Calculated properties

We ran PET-OMat-S (machine-learned potential) on Cr₃Te₄ (space group No. 148) (remark: without LO-TO splitting) and found that its highest-frequency Γ mode without LO–TO splitting is 293 cm⁻¹.

When CuBeSe2 (space group I-42d) (+1% uniaxial strain along [110], other dimensions held) is calculated with DFT-r2SCAN, the mean NN distance is 2.273 Å, the smallest first-neighbour distance of copper is 2.378 Å and the first-shell Cu bond distance (max.) is 2.381 Å.

When PbSnSi₆C₄Ge₄ (space group No. 38) is calculated with rSCAN (remark: doubtful: it includes the strain energy of another functional's geometry), the formation energy per atom is 0.37 eV/atom.

We ran DFT-r2SCAN on Pd2Al3 (space group P63/mmc) and found that its mean atomic volume is 17.0 Å^3/atom.

When Zr₂LaNaO₆ (space group No. 123) is calculated with AM05, the computed band gap Eg is 3.12 eV.

When Rn (space group No. 229) (at 3 GPa) is calculated with HSE06+D3, the a-axis lattice constant is 4.637 Å, the D_calc is 7.397 g/cc, the mean NN distance is 4.015 Å, the smallest first-neighbour distance of radon is 4.015 Å, the first-shell Rn bond distance (max.) is 4.015 Å and the ΔV/V0 is -35.16 %.

We ran DFT-PBEsol on Al₅Pt₂Ni₂Si₃ (space group No. 42) and found that its formation energy per atom is -0.66 eV/atom.

When UNa₂F₆ (space group No. 150) is calculated with DFT-PBEsol (remark: doubtful: the gap is so narrow that the bands may be crossed or inverted), the computed band gap Eg is 0.08 eV.

When C₂N₂Te (space group No. 64) (at 4.5 GPa) is calculated with rVV10, the computed band gap Eg is 2.43 eV.

We ran DFT-HSE06 on Co₄EuP₃ (space group No. 123) and found that its computed band gap Eg is 0.00 eV.

When Ta6W (space group C2/m) (+3% biaxial strain in the (010) plane) is calculated with SevenNet-l3i5 (machine-learned potential), the mean atomic volume is 18.3 Å^3/atom.

We ran MS2 on MoTa₂Ge₂Si₄ (space group No. 5) (at 12 GPa) and found that its computed band gap Eg is 0.00 eV.

When Mo₄Bi₃LaN₁₂ (space group No. 5) is calculated with PET-OMAD-S (machine-learned potential) (remark: without LO-TO splitting), the highest-frequency Γ mode without LO–TO splitting is 986 cm⁻¹.

We ran DFT-PBEsol on CoIn2S4 (space group I-4) and found that its magnetic moment per atom is 0.43 μ_B/atom.

We ran PET-MAD-S 1.6 (machine-learned potential) on Sr2SH2 (space group I4/mmm) and found that its lowest zone-centre optic mode frequency (negative when imaginary) is 100.5 cm⁻¹.

When C5H5BrClN (space group Pca21) (at 0.5 GPa) is calculated with HLE16 (remark: doubtful), the CBM effective mass is 6.41 mₑ.

When CH4N2Se (space group Pmc21) (at 1 GPa) is calculated with rVV10, the mean atomic volume is 11.0 Å^3/atom.

When PbAgSeF (space group No. 129) is calculated with DFT-r2SCAN, the mean atomic volume is 20.3 Å^3/atom.

We ran SevenNet-0 (machine-learned potential) on PbMn2SeTe2 (space group P3m1) (remark: not the ground state; without LO-TO splitting) and found that its highest-frequency Γ mode without LO–TO splitting is 194 cm⁻¹.

We ran MACE-MPA-0+D3(BJ) (machine-learned potential) on Te₂Se (space group No. 186) (+3% uniaxial strain along [0001]) (remark: doubtful: it relaxed to a cell whose proportions differ from the given one's by over 8%) and found that its mean atomic volume is 29.0 Å^3/atom.

We ran DFT-r2SCAN on AuNaH₂S₂ (space group No. 6) and found that its computed minimum direct band gap is 1.462 eV.

When Sn₄CdSe₅ (space group No. 139) is calculated with HSE12s (remark: doubtful), the computed minimum direct band gap is 0.572 eV.

We ran DFT-r2SCAN on Ge₃SeTe₂ (space group No. 59) and found that its a-axis lattice constant is 4.157 Å, its length of lattice vector b is 12.44 Å, its unit cell dimension c is 5.993 Å, its D_calc is 5.917 g/cc, its mean NN distance is 2.760 Å and its smallest first-neighbour distance of tellurium is 2.875 Å.

When V₂Lu (space group No. 191) is calculated with MS-PBEl, the density of states within about 0.2 eV of the Fermi energy is 0.933 states/eV per atom and the Fermi velocity averaged over the Fermi surface is 2.997 10⁵ m/s.

We ran DFT-HSE06 on Sn₂ZnNiU₂ (space group No. 187) (+3% biaxial strain in the (0001) plane) and found that its density of states within about 0.2 eV of the Fermi energy is 0.609 states/eV per atom and its spin polarization near the Fermi level is 22.09 %.

We ran DFT-PBEsol on Co₄LaCaGe₄ (space group No. 123) and found that its density of states within about 0.2 eV of the Fermi energy is 0.719 states/eV per atom, its G_Hill is 66.01 GPa, its E_Hill is 166.4 GPa, its elastic tensor component C11 is 201.2 GPa, its elastic tensor component C12 is 71.21 GPa and its elastic tensor component C13 is 86.34 GPa.

We ran DFT-r2SCAN on Ti2Fe2Ir2AlGa (space group P-4m2) and found that its compression modulus is 233 GPa.

We ran rVV10 on ZnCoTe2 (space group P-4m2) and found that its formation energy per atom is -0.01 eV/atom.

When B1 lanthanum monosulfide is calculated with WC, the compression modulus is 91 GPa. Experiment gives it a bulk modulus of 83 GPa (fcc).

We ran DFT-PBEsol on Pt₄Ce₃Ge₂Si₂ (space group No. 71) (at 1.5 GPa) and found that its a-axis lattice constant is 3.961 Å, its length of lattice vector b is 4.178 Å, its unit cell dimension c is 25.04 Å, its D_calc is 11.24 g/cc, its mean NN distance is 2.591 Å and its smallest first-neighbour distance of germanium is 2.448 Å.

We ran PET-OMat-S (machine-learned potential) on Al₄CuCoRh₂ (space group No. 166) and found that its formation energy per atom is -0.71 eV/atom.

We ran DFT-PBEsol on ordered In₀.₅Ga₂.₅BP₄ (space group No. 160) (-0.8% uniaxial strain along [0001]) and found that its mean atomic volume is 18.4 Å^3/atom.